- Ba3SrAs [R-3m]: r2SCAN+SOC density of states within about 0.4 eV of the Fermi level 1.026 states/eV per atom
- zirconium indium nitride (Zr2InN) [No. 194], substitutional Sc impurity at the Zr site (Sc_Zr), substitution level 1/16: DFT-PBEsol density of states within about 0.4 eV of the Fermi level 0.392 states/eV per atom